Computed values

Q: What does BEEF-vdW on rev-vdW-DF2 geometries give for an ordered monolayer of the phosphonic acid C12H24F3O3P (R-PO(OH)2 → RPO3H* + ½ H2, R = 12,12,12-trifluorododecyl) on clean Co(0001) (3.81 molecules per nm², 1 per cell) (remark: not checked against measurements; uncertain by about 0.2 μB)?
A: The change in slab spin moment due to the molecular overlayer (ferromagnetic state) is 0.1 μB per molecule.